We ran DFT (PBE) on a Co substitutional on Ni (Co(Ni)) in NiSi₂ [Fm3̄m, No. 225] (dopant: Co, 12.5%) and found that its DOS within ~0.4 eV of E_F is 0.261 states/eV per atom. When NbZrCN [P4/mmm, No. 123] is calculated with optB88-vdW, the DOS within ~0.4 eV of E_F is 0.364 states/eV per atom. When a Sb substitutional on Si (Sb(Si)) in NbTi₃Si₂Ge₂ [Pmmm, No. 47] (dopant: Sb, 12.5%) is calculated with DFT (PBE), the DOS within ~0.4 eV of E_F is 0.609 states/eV per atom. We ran r2SCAN meta-GGA on CoNi2Si6 [C2/m] and found that its DOS within ~0.4 eV of E_F is 0.155 states/eV per atom.